According to HSE06, Ca3SiN3 [R-3] has a volume of 15 Å^3/atom. At the PET-OMat-S (machine-learned potential) level, Co4CuIn3 [P4/mmm] shows a G_VRH of 45.17 GPa, a VRH-averaged elastic modulus E of 120.6 GPa, an elastic stiffness c11 of 141.1 GPa, an elastic stiffness c12 of 113.2 GPa, an elastic stiffness c13 of 104.8 GPa and an elastic stiffness c33 of 170.2 GPa. According to r2SCAN, TaCo6Si5 [Cmmm] (at 6 GPa) has a DOS near E_F (about ±0.4 eV) of 0.627 states/eV per atom. At the PET-OMAD-S (machine-learned potential) level, CaIn2CdCl6 [R3] (remark: without LO-TO splitting) shows a highest-frequency Γ mode without LO–TO splitting of 266 cm^-1. According to PBEsol, Ni5Al6 [Immm] (biaxially strained by -1% in the (001) plane) has a volume of 12 Å^3/atom. According to MACE-MPA-0 (machine-learned potential), CrRh3 [Pm-3m] has a volume of 14 Å^3/atom. According to PBEsol, MnCo3Al2 [P-3m1] has a DOS near E_F (about ±0.4 eV) of 0.607 states/eV per atom, a spin polarisation of the electronic states near the Fermi level of 56.03 % and a maximum spin magnetic moment on a single atom of 2.685 Bohr magnetons. At the PBEsol level, Y2GaAl [P4/mmm] shows a Debye temperature from elastic constants of 310.3 K. At the PBEsol level, Zn2CdSe3 [Cmc21] shows a volume of 24 Å^3/atom. At the r2SCAN level, Ti2PdNiSi4 [Pm] (under uniaxial strain of -1.2% in the [010] direction) shows a lattice parameter a of 5.022 Å, a b-axis lattice constant of 3.783 Å, a lattice constant c of 5.738 Å, a ρ of 5.689 g/cm3, an average nearest-neighbour interatomic distance of 2.460 Å and a shortest center-to-vertex distance in the Si coordination polyhedron of 2.388 Å. At the LDA level, ordered Mg0.25Zn0.75S0.25Se0.75 [P3m1] shows a volume of 22 Å^3/atom. According to LDA, ordered Hg0.375Mg0.625S0.875Se0.125 [P3m1] (biaxially strained by -1% in the (0001) plane) has a theoretical VBM–CBM gap of 0.6 eV. According to PET-MAD-S 1.6 (machine-learned potential), CdTiWO6 [P-31c] has a G_VRH of 53.47 GPa, a VRH-averaged elastic modulus E of 141.5 GPa, an elastic stiffness c11 of 290.2 GPa, an elastic stiffness c12 of 152.1 GPa, an elastic stiffness c13 of 79.40 GPa and an elastic stiffness c33 of 133.5 GPa. According to HSE06+D3(BJ), 1T-NbS2 [P-3m1] has a DOS near E_F (about ±0.2 eV) of 0.422 states/eV per atom, an average Fermi velocity of 6.098 10⁵ m/s, a G_VRH of 50.36 GPa, a VRH-averaged elastic modulus E of 118.3 GPa, a relative energy E_rel (reference: R3m structure) of 37.97 meV per atom and a Poisson's ratio (Hill) of 0.175. At the HSE06 level, La4PTe3 [Cmmm] shows a heat of formation of -1.9 eV atom⁻¹. According to LDA, germanium disulfide [P42/nmc] has a hole effective mass (harmonic mean over directions) of 1.043 m_0. At the HSE06+BSE level, HfZr3O8 [I-42m] (-0.75% biaxial strain in the (100) plane) shows a power reflection coefficient at 589 nm of 15.64 % and an index of refraction n for 589 nm light of 2.308. According to PBEsol, La6YSe8 [Fm-3m] has a DOS near E_F (about ±0.4 eV) of 0.505 states/eV per atom, a G_VRH of 34.66 GPa, a VRH-averaged elastic modulus E of 88.47 GPa, an elastic stiffness c11 of 163.1 GPa, an elastic stiffness c12 of 17.35 GPa and an elastic stiffness c44 of 19.99 GPa. According to mBEEF, Mn2ZnC [R-3m] has a net magnetization of 1.3 μ_B/atom. According to r2SCAN, SrCoCdGa2 [P4/mmm] has a DOS near E_F (about ±0.2 eV) of 0.700 states/eV per atom. According to r2SCAN, cesium hexabromotantalate(V) [C2/m] (cell parameters taken from CsTaCl6) has a theoretical minimum direct band gap of 1.987 eV. At the r2SCAN level, Ti5In4Ga [P4/mmm] shows a heat of formation of -0.3 eV atom⁻¹. At the LDA level, CoNi3Sn2 [P-3m1] shows a DOS near E_F (about ±0.2 eV) of 0.684 states/eV per atom. At the MN12-SX level, Sc2C [P-3m1] shows a theoretical VBM–CBM gap of 0.0 eV. At the PBEsol level, NaAgIn2Se4 [C2] shows a volume of 29 Å^3/atom. At the r2SCAN level, YScAu2Cd2 [P4/mmm] (biaxially strained by +1.5% in the (110) plane) shows a lattice parameter a of 3.693 Å, a lattice constant c of 9.410 Å, a ρ of 9.743 g/cm3, an average nearest-neighbour interatomic distance of 2.994 Å, a shortest center-to-vertex distance in the Au coordination polyhedron of 2.969 Å and a longest Au–neighbour distance in the first coordination sphere of 3.693 Å. According to PET-OMat-S (machine-learned potential), Ti3HfCN3 [P4/mmm] (+4.5% uniaxial strain along [110]) has an E_strain of 24.25 meV per atom and a σ_uniaxial (tensile > 0) of 16.70 GPa. According to PBEsol, FePd2Cu [I4/mmm] (spins parallel) has a volume of 13 Å^3/atom. In the lab, BaVS3 (hexagonal, P63/mmc) shows a density of 4.28 g/cm³ (X-ray diffraction). At the PBEsol level, barium vanadium sulfide [Pm-3m] shows a lattice parameter a of 4.671 Å, a ρ of 4.633 g/cm3, an average nearest-neighbour interatomic distance of 2.529 Å, a shortest center-to-vertex distance in the V coordination polyhedron of 2.336 Å and a longest V–neighbour distance in the first coordination sphere of 2.336 Å. According to r²SCAN+D3(BJ), Sr2Cu2O5 [Pbam] (-3% strain along [001], no Poisson relaxation) has a DOS near E_F (about ±0.4 eV) of 0.307 states/eV per atom, an E_strain of 8.850 meV per atom and a σ_uniaxial (tensile > 0) of -8.365 GPa. According to PET-MAD-S 1.6 (machine-learned potential), ScTlF6 [R-3] has a volume of 15 Å^3/atom. According to r2SCAN, Zr4AuHgC2 [P-6m2] has a heat of formation of -0.8 eV atom⁻¹.